| compound | space group | theory | result |
|---|---|---|---|
| KNaMg2Si4O10F2 | C2/m | hybrid DFT (HSE06) | theoretical least direct gap 7.27 eV; theoretical band gap with spin-orbit coupling 7.27 eV |
| BiO<sub>6</sub>RhRu | P4<sub>2</sub>nm, No. 102 | hybrid DFT (HSE06) | theoretical least direct gap 0.80 eV |
| Fr<sub>3</sub>H<sub>7</sub>Ru | Fmm2, No. 42 | hybrid DFT (HSE06) | theoretical least direct gap 3.40 eV; theoretical band gap with spin-orbit coupling 3.38 eV; theoretical least direct gap with spin-orbit coupling 3.39 eV |
| jarlite-type Al<sub>6</sub>F<sub>34</sub>Na<sub>2</sub>Sr<sub>7</sub> | - | hybrid DFT (HSE06) | theoretical least direct gap 9.53 eV; theoretical band gap with spin-orbit coupling 9.53 eV |
| C<sub>14</sub>H<sub>13</sub>BClF<sub>2</sub>N<sub>3</sub>O | P-1, No. 2 | hybrid DFT (HSE06) | theoretical least direct gap 2.31 eV; theoretical band gap with spin-orbit coupling 2.21 eV |
| F<sub>6</sub>IrNa | R-3, No. 148 | DFT (r2SCAN) | theoretical least direct gap 0.47 eV; theoretical band gap with spin-orbit coupling 0.52 eV |
| Bi<sub>2</sub>SSr<sub>4</sub> | Cmce, No. 64 | hybrid DFT (HSE06) | theoretical least direct gap 1.04 eV; theoretical band gap with spin-orbit coupling 0.60 eV; theoretical least direct gap with spin-orbit coupling 0.60 eV |
| As<sub>2</sub>F<sub>14</sub>H<sub>2</sub>Mg | P-1, No. 2 | hybrid DFT (HSE06) | theoretical least direct gap 7.98 eV; theoretical band gap with spin-orbit coupling 7.96 eV |
| C6H5AgN2S | P212121 | hybrid DFT (HSE06) | theoretical least direct gap 3.67 eV; theoretical band gap with spin-orbit coupling 3.46 eV |
| Br<sub>6</sub>CaCe<sub>2</sub> | C2/m, No. 12 | hybrid DFT (HSE06) | theoretical least direct gap 1.10 eV |
| NaNiO<sub>4</sub>Pd | Imma, No. 74 | hybrid DFT (HSE06) | theoretical least direct gap 2.10 eV |
| Cd<sub>2</sub>F<sub>6</sub>Mg | P4<sub>2</sub>/mnm, No. 136 | hybrid DFT (HSE06) | theoretical least direct gap 6.22 eV; theoretical band gap with spin-orbit coupling 5.90 eV |
| HgK<sub>2</sub>Po | Fm-3m, No. 225 | hybrid DFT (HSE06) | theoretical least direct gap 2.01 eV; theoretical band gap with spin-orbit coupling 1.46 eV; theoretical least direct gap with spin-orbit coupling 1.46 eV |
| CaF<sub>4</sub>Sr | R-3m, No. 166 | hybrid DFT (HSE06) | theoretical least direct gap 9.24 eV; theoretical band gap with spin-orbit coupling 9.04 eV |
| Ca<sub>3</sub>N<sub>6</sub>Pu<sub>2</sub>Th | C2/m, No. 12 | hybrid DFT (HSE06) | theoretical least direct gap 1.32 eV |
| TlHgMnCl5 | C2/c | hybrid DFT (HSE06) | theoretical least direct gap 3.25 eV; theoretical band gap with spin-orbit coupling 3.11 eV |